According to HSE, SiC (space group P-6m2) (-1% biaxial strain in the (0001) plane) has a theoretical band gap Eg of 2.49 eV. Experiment gives unstrained SiC (hexagonal, P63mc) a band gap of 2.86 eV (single crystal, 300 K, indirect, optical absorption).
According to r²SCAN, antifluorite magnesium stannide (space group Fm-3m, #225) (external pressure of 2 GPa) has a theoretical band gap Eg of 0.27 eV. In experiments on Mg2Sn (Fm-3m) at ambient pressure, the band gap is 0.2 eV.